DFT results

* gaseous IrI2⁻, triplet, anion of: iridium diiodide: ωB97X-D3(BJ) r(Ir-I) (center to ligand) 2.559 Å, I–Ir–I angle 180 degrees
* gaseous IrI(CO)3⁻, doublet, anion of: tricarbonyliodoiridium: ωB97X-D3(BJ) iridium–iodine distance 2.704 Å, shortest central atom–ligand distance d(Ir–C) 1.856 Å, max. central atom-ligand distance d(Ir-C) 1.910 Å, smallest C–Ir–C bond angle 96 degrees, largest carbon–iridium–carbon bond angle 151 degrees, smallest C–Ir–I valence angle 91 degrees
* gaseous IrI2: PBE0-D3(BJ) (remark: spin-orbit coupling is treated only roughly) d(Ir-I), centre to ligand 2.481 Å, intrinsic atomic orbital partial charge on the central iridium 0.44 e, net atomic charge of the central iridium atom by Bader partitioning 0.33 e